PBEsol gives CaO2 (No. 33) (biaxially strained by -1% in the (001) plane) (remark: without LO-TO splitting) a maximum zone-center phonon frequency (no LO-TO splitting) of 885 cm^-1.
PBEsol predicts that CsSrTlCl6 (No. 149) (remark: without LO-TO splitting) has a maximum zone-center phonon frequency (no LO-TO splitting) of 236 cm^-1.
PBEsol gives Li5HF4 (No. 166) (biaxially strained by +1% in the (0001) plane) (remark: without LO-TO splitting) a maximum zone-center phonon frequency (no LO-TO splitting) of 1071 cm^-1.
PBEsol gives Zr2InAl (No. 123) (biaxially strained by -0.5% in the (100) plane) (remark: without LO-TO splitting) a maximum zone-center phonon frequency (no LO-TO splitting) of 311 cm^-1.